Computed values

Si, gallium at a substitutional site neighboring indium at a substitutional site, charge -1, spin 1/2, about C3v symmetry, nucleus: Ga with 3 Si at 2.36 to 2.37 Å and 1 In at 2.68 Å, part of the defect and with the most spin
functional: hybrid DFT (HSE06)
Voronoi spin population of the atom: 0.282 electrons
local s-channel spin population (PAW-sphere projection): 0.007 electrons
l = 1 component of the spin population in the atom's PAW sphere: 0.214 electrons
d-projected spin magnetization within the atom's PAW sphere: 0.010 electrons

3C-SiC [#216], substitutional oxygen impurity at the carbon site neighboring the carbon vacancy, 3C polytype, charge +1, spin 1/2, about Cs symmetry, nucleus: Si with 3 C at 1.87 to 1.91 Å and 1 Si at 2.63 Å, with the most spin, mean of 2 alike
functional: hybrid DFT (HSE06)
Voronoi spin population of the atom: 0.226 electrons
local s-channel spin population (PAW-sphere projection): 0.025 electrons
l = 1 component of the spin population in the atom's PAW sphere: 0.086 electrons
d-projected spin magnetization within the atom's PAW sphere: 0.007 electrons

monoclinic HfO2 [P21/c], interstitial B, charge +2, spin 1/2, about C1 symmetry, nucleus: Hf with 7 O at 2.01 to 2.32 Å, 4.5 Å from the atom with the most spin
functional: r²SCAN on HSE06 geometries
remark: this charge is never the stable one
Voronoi spin population of the atom: 0.011 electrons